First-principles data

Q: What does r²SCAN give for a sulfur-on-arsenic substitution (S(As)) (site 1 of 2) in Ga3NPAs (#8) (1 in 6)?
A: The lattice constant a is 12.20 Å, the lattice constant b is 3.693 Å, the lattice constant c is 10.31 Å, the mean distance from the doped site to its 4 nearest neighbours is 2.441 Å and the change in volume per atom is -0.130 %.

Q: What does r²SCAN give for SrAuBiSe3 (#11)?
A: The lattice constant a is 8.378 Å, the lattice constant b is 4.094 Å and the lattice constant c is 10.04 Å.